DFT results

## interstitial H2 molecule in amorphous In-Ga-Zn oxide (In:Ga:Zn = 4:2:3)
DD-PBE0 results
remark: a learned potential made the glass; not checked against measurements
standard deviation σ over sites neighbouring voids of the smallest single-jump energy barrier for H2 to form a metal–hydrogen bond and an OH group in the 0 charge state: 0.08 eV
H2 migration barrier standard deviation (lowest single hop per site, over sites next to voids, defect charge 0): 0.71 eV

## Ru(0001) (bare) versus SiOCH, represented by methylated amorphous SiO2 with 2.8 Si–CH3 and 1.4 OH per nm², initial uptake of tricarbonyl(trimethylenemethane)ruthenium after the inhibitor butylphosphonic acid (100 Pa; a layer with a one-molecule gap in each cell wherever it stays, which leaves SiOCH with none), precursor at 10 Pa
transition-state theory on r2SCAN+rVV10 (no better than guessing on published processes) results
remark: this method missed its lab check on sticking probabilities; first steps on ideal surfaces, not a film's selectivity; one patch of a glass that a learned potential made; the limits are for a further step that takes 1 s or no time; the slab may have a lower form; this approach missed its lab check on selectivity; uptake on Ru(0001) is rough; uptake on SiOCH may be too low
minimum log10 ratio of the uptake rate on Ru(0001) to that on SiOCH at 250 °C: -10.1
upper limit of log10(R_Ru(0001)/R_SiOCH) for uptake at 250 °C: -8.7

## wz-CoO(0001) with 5.7 bridging OH nm⁻², as a model of the native oxide on cobalt, reaction pyridine → C5H4N* + H* (by C-H scission), 1.40 nm² cell, gas at 10 Pa
transition-state theory on HSE06-D3(BJ)//r2SCAN+rVV10 results
remark: r2SCAN+rVV10 missed its lab check on sticking probabilities; a lower path may exist; other bonds change too
log10 of the back-reaction rate constant in s⁻¹ at 250 °C: 7.1

## a free-standing (001) film of 4 cation layers cut from polar orthorhombic (Pca21) Hf0.5Zr0.5O2, polar axis c, Hf and Zr in alternate planes, 1×2 cell, with 1 × (O²⁻ added on the positive face and O²⁻ taken off on the negative face) per 53 Å² cell
one-shot HSE06 on r2SCAN+rVV10 orbitals and geometries results
remark: not checked against measurements
total energy of the corresponding bulk phase relative to the bulk m-phase (P21/c): 66.7 meV per cation